{"formula": "Si-I", "case": "interstitial ruthenium atom (Ruᵢ), charge 0, spin 1, about Td symmetry, nucleus: Si with 4 Si at 2.35 to 2.39 Å and 1 Ru at 2.74 Å, 2.74 Å from the atom with the most spin, mean of 6 alike", "xc": "r2SCAN on HSE06 geometries", "Voronoi atomic spin population ρ [electrons]": 0.006}